Simulation summary

Formula; System; Method; Remark; net atomic charge on the attacked B (Bader) [e]; net atomic charge of the leaving O from Bader analysis [e]; net atomic charge of the molecule's O from Bader analysis [e]; QTAIM charge of the transferred H atom [e]
amorphous Si₂₈B₆P₄O₇₅ (BPSG, 3 B : 2 P : 14 Si); reaction B-O + H2O → B-OH + H-O of one molecule with one B-O bond, at one 1.36 Å bond picked for a low transition state, with the attacked B bonded to 3 O, and the leaving O to 1 B and 1 Si at an angle of 160° to the bond, at the transition state; r²SCAN+rVV10; the glass is a bond-switching model; 2.44; -1.53; -1.44; 0.65